Simulation summary

formula	space group	system	functional	remark	result	expt.
NaCdHBr2	Pmmm	-	WC	-	electron effective mass m* 0.37 m_e	-
lanthanum scandium aluminum nitride LaSc4Al2N7	I4mm	-	PET-MAD-S 1.6 (machine-learned potential)	-	frequency of the lowest Γ-point optical mode (negative values denote imaginary frequencies) -182.2 cm^-1	-
Pb4SSe2Te	P3m1	-	GGA-PBEsol	-	electron effective mass m* 0.56 m_e	-
zirconium titanium vanadium oxide ZrTiV2O8	C222	-0.5% uniaxial strain along [100]	GGA-PBEsol	-	calculated energy gap 0.0 eV	-
Al4SbAs3	Amm2	-	GGA-PBE	-	calculated energy gap 0.8 eV	-
MgGeN2 (magnesium germanium nitride)	P3m1	at 6 GPa	PET-OMat-S (machine-learned potential)	-	volume 12 Å^3/atom	-
C15 NaPt2	Fd-3m	-	r²SCAN	-	longitudinal wave speed c_L in a polycrystal 4.301 km s⁻¹; transverse sound velocity v_t of the polycrystalline aggregate 2.419 km s⁻¹; elastic-constant Debye temperature T_D 307.9 K	-
scandium aluminum carbide ScAl3C3	P63/mmc	-	GGA-PBEsol	-	lattice parameter along the a axis 3.345 Å; cell parameter along the c axis 16.64 Å; ρ_calc 3.335 g/cm^3; mean nearest-neighbor separation 2.060 Å	a = 3.355, c = 16.776 Å
Be3InPAs2	P-6m2	-	r²SCAN	-	calculated energy gap 0.0 eV	-
magnesium zinc sulfide MgZn5S6	P3m1	-	SevenNet-0 (machine-learned potential)	-	volume 21 Å^3/atom	-
SnC	R3m	+0.75% biaxial strain in the (0001) plane	r²SCAN	doubtful: it includes the strain energy of another functional's geometry	strain energy 5.597 meV per atom	-
Li2CoGeO4	P2/m	+2% uniaxial strain along [010]	GGA-PBEsol	-	net spin moment 0.4 μB per atom	-